Calculated properties

[r2SCAN+rVV10] clean (100) surface of MgO, ligand transfer O* + PF5 → O-PF4* + F*, which hands F to a top Mg atom (originally bonded to 5 O), 1.41 nm² surface cell (remark: the saddle covers only part of the step; the saddle may be that of another motion): Bader charge of the reacting Mg atom at the transition state = 1.76 e, Bader charge of the reacting O atom at the transition state = -1.67 e, Bader charge of the reacting P atom at the transition state = 3.97 e, Bader charge of the reacting F atom at the transition state = -0.91 e